formula, symmetry, functional, frequency of the highest optical mode at Γ in the computed cell [cm⁻¹]
In5GaAs4Sb2, C222, DFT-r2SCAN, 225.0
PdNi4, I4/m, EAM (force field), 287.5